Computed values

substitutional P on one Al site 2.9 Å below the Al-terminated NiAl(100) surface / rev-vdW-DF2 (remark: this method missed its lab check on pure metals; the clean slab may be magnetic) / substitution energy (P taken from gaseous PH3 minus 3/2 H2, Al returned to solid Al): 0.96 eV